* interstitial B in the subsurface of Al/Ni-terminated NiAl(110), 1.4 B/nm², most stable site at a depth of 2.15–4.3 Å: rev-vdW-DF2 (remark: a whole plane shifted sideways, so it may depend on the slab's size) height h of B above the top atoms of the bare surface -2.56 Å, d_min(B–Ni) 1.91 Å, d_min(B–Al) 2.06 Å, atoms-in-molecules (AIM) charge of boron -1.43 e
* Ni/Si-terminated NiSi(111) with one Ni atom 4.0 Å below the surface replaced by B, indices refer to a cell with b < a < c: rev-vdW-DF2 height h of B above the top atoms of the bare surface -3.89 Å, B off-centering distance 0.72 Å, d_min(B–Si) 2.02 Å, d_min(B–Ni) 2.10 Å, atoms-in-molecules (AIM) charge of boron -1.51 e, maximum displacement of the host atoms 0.42 Å
* B in place of one Ru atom 4.3 Å below the Al-terminated RuAl(100) surface, B relaxes off the site: rev-vdW-DF2 height h of B above the top atoms of the bare surface -5.02 Å, B off-centering distance 0.95 Å, d_min(B–Ru) 2.12 Å, d_min(B–Al) 2.16 Å, atoms-in-molecules (AIM) charge of boron -0.76 e, maximum displacement of the host atoms 0.29 Å
* B_Si in ZrSi2(021) (Si termination, depth 5.6 Å), axes c < a < b: rev-vdW-DF2 height h of B above the top atoms of the bare surface -5.54 Å, B off-centering distance 0.28 Å, d_min(B–Si) 2.10 Å, atoms-in-molecules (AIM) charge of boron -1.39 e, maximum displacement of the host atoms 0.22 Å
* atomic B on the Si-terminated tetragonal MoSi2(112) surface, 1.2 B atoms/nm², most stable site: rev-vdW-DF2 height h of B above the top atoms of the bare surface 0.25 Å, d_min(B–Si) 2.01 Å, atoms-in-molecules (AIM) charge of boron -1.27 e
* B in place of one Si atom 1.5 Å below the Si-terminated CoSi2(111) surface: rev-vdW-DF2 height h of B above the top atoms of the bare surface -0.67 Å, B off-centering distance 0.79 Å, d_min(B–Co) 2.12 Å, d_min(B–Si) 2.23 Å, atoms-in-molecules (AIM) charge of boron -0.40 e, maximum displacement of the host atoms 0.20 Å
* B in place of one Ti atom 2.2 Å below the TiN(100) surface, relaxed B position: off-site: rev-vdW-DF2 (remark: run without spin, though it may be magnetic) height h of B above the top atoms of the bare surface -1.61 Å, B off-centering distance 0.95 Å, d_min(B–N) 1.47 Å, atoms-in-molecules (AIM) charge of boron 2.01 e, maximum displacement of the host atoms 0.32 Å
* Mo(111) slab with a single B-for-Mo substitution at 5.2 Å depth: rev-vdW-DF2 height h of B above the top atoms of the bare surface -5.58 Å, B off-centering distance 0.70 Å, d_min(B–Mo) 2.32 Å, atoms-in-molecules (AIM) charge of boron -0.68 e, maximum displacement of the host atoms 0.14 Å
* B_ad on the (111) face of Rh, 1.8 B atoms per nm², energetically preferred site: rev-vdW-DF2 height h of B above the top atoms of the bare surface 1.13 Å, d_min(B–Rh) 1.97 Å, atoms-in-molecules (AIM) charge of boron 0.40 e
* B in place of one Ti atom in the top plane of the Si/Ti-terminated C54-TiSi2(131) surface, a < b < c setting, B relaxes off-site: rev-vdW-DF2 (remark: metastable, as the impurity lies lower away from the site) height h of B above the top atoms of the bare surface -0.93 Å, B off-centering distance 1.09 Å, d_min(B–Si) 2.03 Å, d_min(B–Ti) 2.36 Å, atoms-in-molecules (AIM) charge of boron -1.06 e, maximum displacement of the host atoms 0.30 Å
* B_Ta defect 1.3 Å beneath the Al-terminated (110) surface of Al3Ta, relaxed B position: off-site: rev-vdW-DF2 height h of B above the top atoms of the bare surface -2.23 Å, B off-centering distance 1.60 Å, d_min(B–Al) 2.12 Å, d_min(B–Ta) 2.26 Å, atoms-in-molecules (AIM) charge of boron -2.44 e, maximum displacement of the host atoms 0.36 Å
* activated complex for boron diffusion into the (0001) face of ruthenium, B areal density 1.7 nm⁻², path endpoints: lowest-energy sites on the surface and up to 2.15 Å below it: rev-vdW-DF2 height h of B above the top atoms of the bare surface 0.26 Å, d_min(B–Ru) 1.90 Å, atoms-in-molecules (AIM) charge of boron 0.50 e